Computed values

| Compound | Case | Theory | Remark | avg. ICOHP (Zr–O back bonds, intact), before modification, surface Zr binding 1 added Br [eV] | avg. ICOHP (Zr–O back bonds, intact), after modification, surface Zr bound to 1 added Br [eV] |
|---|---|---|---|---|---|
| structurally rearranged, initially clean (001) face of monoclinic ZrO2 that has adsorbed 8.4 HBr molecules per square nanometer | in-plane supercell area: 1.07 nm2 | r2SCAN+rVV10 | a rebuilt layer, which a real surface needn't reach; from a provisional projection | -4.57 | -4.14 |